amorphous HfO2 with 6.7 OH per nm², Se atom (bonded to 2 H, and to Hf of the surface) of intact adsorbed H2Se, coverage 0.84 per nm² by r2SCAN+rVV10 (remark: one small patch, and a learned potential made the glass) => Se-H bond length (min) 1.47 angstrom, Se-H bond length (max) 1.48 angstrom, distance from adsorbate Se to the bonded surface Hf atom 3.19 angstrom, vertical offset Δz from the highest non-H atom of the pre-adsorption surface -0.9 angstrom